DFT results

PET-OMat-S (machine-learned potential) run on TlCdSbCl6 [#149], neutral chlorine vacancy defect (VCl), 27-atom supercell, referenced to the pure elements finished: formation energy = 2.66 eV
PET-OMat-S (machine-learned potential) run on CdHg3Zn4S8 [#156], neutral zinc vacancy defect (VZn) (site 4 of 4), 48-atom supercell, referenced to the pure elements finished: formation energy = 3.48 eV
rVV10 run on Pt2S2SeTe [P2/m], neutral Te vacancy, 24-atom cell, from the pure elements finished: formation energy = 1.12 eV
DFT-LDA run on SrZnSbF [#129], neutral zinc-on-antimony antisite (ZnSb), 32-atom supercell, referenced to the pure elements (remark: doubtful: it includes the strain energy of another functional's geometry) finished: formation energy = 2.15 eV
DFT (PBEsol) run on LiCoSO4F [#2], neutral lithium vacancy defect (VLi), 32-atom supercell, referenced to the pure elements finished: formation energy = 3.34 eV
DFT (r2SCAN) run on Sc3PtGa5 [#189], neutral platinum-on-scandium antisite (PtSc), 27-atom supercell, referenced to the pure elements finished: formation energy = 2.21 eV
DFT (r2SCAN) run on YFe6Ga6 [Immm], neutral Y-on-Fe antisite (site 2 of 2), 26-atom cell, from the pure elements (remark: doubtful) finished: formation energy = 2.46 eV
r2SCAN+SOC run on TaNb3P4 [#1], neutral niobium vacancy defect (VNb) (site 3 of 4), 32-atom supercell, referenced to the pure elements (remark: doubtful: it includes the strain energy of another functional's geometry) finished: formation energy = 4.79 eV
rev-vdW-DF2 run on W2TiMoTe8 [Pmm2], neutral Te interstitial, 24-atom cell, from the pure elements (remark: doubtful: it includes the strain energy of another functional's geometry) finished: formation energy = 3.07 eV
SevenNet-0 (machine-learned potential) run on BaTi4O6 [#123], neutral titanium vacancy defect (VTi) (4-fold site), 33-atom supercell, referenced to the pure elements finished: formation energy = 2.52 eV
DFT (r2SCAN) run on Cu2SnCl6, neutral copper vacancy defect (VCu) in a sheet, 36-atom supercell, referenced to the pure elements finished: formation energy = 0.08 eV
hybrid DFT (HSE06) run on Mn4SnO8 [#12], neutral manganese vacancy defect (VMn) (4-fold site), 26-atom supercell, referenced to the pure elements (remark: not the ground state; doubtful: it includes the strain energy of another functional's geometry) finished: formation energy = 8.21 eV